1. LaRu2SiAs (space group I4mm), at 2 GPa: MS-PBEl mean atomic volume 18 A^3/atom